{"compound": "Ge1 O6 Pd2", "space_group": "C2/m", "system": "two-dimensional crystal, 3 layers", "method": "HSE06+D3(BJ)", "mean electron effective mass [m_e]": 0.96}
{"compound": "Ba1 Ni1 O5 Yb2", "space_group": "Immm", "system": "(100) surface, 5.5 Å film", "method": "optPBE-vdW", "remark": "doubtful: the cells may be in different spin or electronic states, so their differences needn't come from the stated change; 4f moments left out", "largest spin moment on one atom [μB]": 1.442}
{"compound": "ε-In2S3", "system": "Cu incorporated on the In sublattice (CuIn), 1 in 12", "method": "HSE06", "substitution energy [eV]": 2.89}
{"compound": "Ba1 Br6 Ca2", "space_group": "P-31m", "method": "PBEsol", "calculated band gap [eV]": 4.70}
{"compound": "Ca5 O6 Sr1", "space_group": "C2/m", "method": "SCAN", "remark": "doubtful: it includes the strain energy of another functional's geometry", "formation energy [eV/atom]": -3.23}
{"compound": "Al8 As1 N2 P4 Sb1", "space_group": "Fmm2", "method": "PBEsol", "formation energy [eV/atom]": -0.49}
{"compound": "Cu1 Ni3 Sb4 Sr2", "space_group": "P-4m2", "system": "neutral C interstitial (C_i), 30-atom cell", "method": "r2SCAN", "density of states within about 0.4 eV of the Fermi level [states/eV per atom]": 0.434}
{"compound": "Cl6 Li1 Ti1 Tl2", "space_group": "R-3", "system": "(10-10) surface, 4.0 Å film", "method": "r²SCAN+rVV10", "electron affinity [eV]": 3.74}
{"compound": "Cd3 Hg1 S3 Se1", "space_group": "Cm", "system": "(010) surface, 10.4 Å film", "method": "MACE-MPA-0 (machine-learned potential)", "surface energy [J/m2]": 0.22}
{"compound": "Mg1 O4 Sn3", "space_group": "C2/m", "system": "two-dimensional crystal, 2 layers", "method": "rev-vdW-DF2", "electron affinity [eV]": 3.19}
{"compound": "Mo3 Ta5", "space_group": "Pmm2", "system": "Nb incorporated on the Mo sublattice (NbMo) (next to 2 Mo and 6 Ta), 1 in 12", "method": "optB88-vdW", "density of states within about 0.4 eV of the Fermi level [states/eV per atom]": 0.933}
{"compound": "Ag2 Ge1 Mg1 S4", "space_group": "Pmn21", "system": "neutral S vacancy (VS) (site 1 of 3), 32-atom cell", "method": "r2SCAN", "calculated widest gap near the Fermi level [eV]": 1.744, "calculated gap between filled and empty levels [eV]": 1.744}
{"compound": "Au1 Cu1 Pd4", "space_group": "P4/mmm", "system": "(110) surface, 11.7 Å film", "method": "r2SCAN", "work function [eV]": 5.14}
{"compound": "rhombohedral NaN3", "system": "(10-10) surface, 8.4 Å film", "method": "HSE12s", "ionization energy [eV]": 5.00}
{"compound": "beta-MgMoO4", "system": "Ga incorporated on the Mg sublattice (GaMg) (site 2 of 2), 25% Ga", "method": "rSCAN", "net spin moment of the cell [μB]": 1, "largest spin moment on one atom [μB]": 0.274}
{"compound": "Co2FeSi", "space_group": "Fm-3m", "system": "Bi substituting for Fe, 12.5% Bi", "method": "mTASK", "density of states within about 0.4 eV of the Fermi level [states/eV per atom]": 0.160, "spin polarisation near the Fermi level [%]": 62.68, "net spin moment of the cell [μB]": 45, "largest spin moment on one atom [μB]": 3.258}